Relaxed structures from a DFT study of a free-standing 1.91 nm thick (110) film of ScAl (Pm-3m); 8 atomic layers

They can include metastable forms, forms that only their symmetry keeps from distorting, and reference structures, such as a clean host or a free molecule. Many lattices were held, and may come from another functional.

A film (8 Al and 8 Sc atoms), relaxed in PBEsol:
16
Lattice="3.3735 0 0 0 4.7708 0 0 0 31.7" pbc="T T F"
Sc 1.692 2.381 7.386
Al 0.005 4.764 7.64
Al 0.003 2.402 9.757
Sc 1.688 0.013 10.029
Sc 1.69 2.391 12.215
Al 0.001 0.003 12.389
Al 3.371 2.395 14.576
Sc 1.682 0.007 14.721
Sc 1.681 2.381 16.964
Al 3.366 4.766 17.111
Al 3.365 2.374 19.295
Sc 1.679 4.76 19.472
Sc 1.672 2.353 21.657
Al 3.36 4.733 21.929
Al 3.359 2.467 24.046
Sc 1.673 0.067 24.299

A film (8 Al and 8 Sc atoms), relaxed in PBEsol:
16
Lattice="3.3735 0 0 0 4.7708 0 0 0 31.7" pbc="T T F"
Sc 1.687 2.385 7.396
Al 0 0 7.66
Al 0 2.385 9.767
Sc 1.687 0 10.05
Sc 1.687 2.385 12.223
Al 0 0 12.41
Al 0 2.385 14.579
Sc 1.687 0 14.735
Sc 1.687 2.385 16.965
Al 0 0 17.121
Al 0 2.385 19.29
Sc 1.687 0 19.477
Sc 1.687 2.385 21.65
Al 0 0 21.933
Al 0 2.385 24.04
Sc 1.687 0 24.304

A film (8 Al and 8 Sc atoms), relaxed in r2SCAN:
16
Lattice="3.3735 0 0 0 4.7708 0 0 0 31.7" pbc="T T F"
Sc 1.687 2.385 7.266
Al 0 0 7.582
Al 0 2.385 9.663
Sc 1.687 0 9.986
Sc 1.687 2.385 12.156
Al 0 0 12.385
Al 0 2.385 14.539
Sc 1.687 0 14.735
Sc 1.687 2.385 16.965
Al 0 0 17.161
Al 0 2.385 19.315
Sc 1.687 0 19.544
Sc 1.687 2.385 21.714
Al 0 0 22.037
Al 0 2.385 24.118
Sc 1.687 0 24.434
